Calculated properties

compound & case & method & remark & infrared intensity per cell for polarization perpendicular to the surface [km/mol] \\
\hline
low-cristobalite SiO$_2$(101) (single-silanol coverage: 4.9 nm⁻²) & band of the umbrella of CH3 bonded to Si (3 modes per cell) at the reacting site before the step O-SiMe3* + SiH2(NEt2)2 → O-SiH2(NEt2)* + SiMe3(NEt2) (earlier: SiMe3(NMe2) binds at O-H and loses NMe2 as HNMe2), 1.6 nm² supercell & r²SCAN+rVV10 & not checked against measurements & 19 \\